Simulation summary

formula, space group, theory, result
Zr7In, Fm-3m, r²SCAN, mean Bader basin volume (Zr) 22.2 Å³; mean Bader basin volume (In) 28.5 Å³
tetragonal Sr2Ag2SeSF2, P4mm, r²SCAN, mean Bader basin volume (Ag) 18.9 Å³; mean Bader basin volume (Sr) 17.3 Å³; mean Bader basin volume (Se) 29.5 Å³; mean Bader basin volume (S) 26.2 Å³; mean Bader basin volume (F) 14.0 Å³
K8Au2OSe, Cmmm, r²SCAN, mean Bader basin volume (K) 32.1 Å³; mean Bader basin volume (Au) 69.3 Å³; mean Bader basin volume (O) 22.5 Å³; mean Bader basin volume (Se) 69.4 Å³
orthorhombic Ca7VN6, Pbcn, r²SCAN, mean Bader basin volume (Ca) 13.9 Å³; mean Bader basin volume (V) 8.0 Å³; mean Bader basin volume (N) 19.5 Å³
HfZrFeCo, F-43m, r²SCAN, mean Bader basin volume (Hf) 14.5 Å³; mean Bader basin volume (Zr) 13.9 Å³; mean Bader basin volume (Fe) 18.0 Å³; mean Bader basin volume (Co) 17.7 Å³
rhombohedral ZnIn2Ga, R3m, r²SCAN, mean Bader basin volume (Zn) 17.6 Å³; mean Bader basin volume (In) 26.2 Å³; mean Bader basin volume (Ga) 20.3 Å³
rhombohedral HgGa2SnCl8, R-3m, r²SCAN+rVV10, mean Bader basin volume (Hg) 43.0 Å³; mean Bader basin volume (Ga) 10.7 Å³; mean Bader basin volume (Sn) 24.3 Å³; mean Bader basin volume (Cl) 30.8 Å³
La2In2Ga, C2/m, r²SCAN, mean Bader basin volume (La) 26.4 Å³; mean Bader basin volume (In) 33.1 Å³; mean Bader basin volume (Ga) 27.1 Å³
NH3SO3, Pbca, r²SCAN+rVV10, mean Bader basin volume (N) 12.0 Å³; mean Bader basin volume (H) 2.3 Å³; mean Bader basin volume (S) 4.2 Å³; mean Bader basin volume (O) 16.5 Å³
orthorhombic YAg2, Imma, r²SCAN, mean Bader basin volume (Y) 17.1 Å³; mean Bader basin volume (Ag) 24.4 Å³
CaGe2S4, Pnma, r²SCAN, mean Bader basin volume (Ca) 13.9 Å³; mean Bader basin volume (Ge) 15.2 Å³; mean Bader basin volume (S) 31.4 Å³
orthorhombic La3Fe2Sn7, Cmmm, r²SCAN, mean Bader basin volume (La) 24.2 Å³; mean Bader basin volume (Fe) 16.3 Å³; mean Bader basin volume (Sn) 28.9 Å³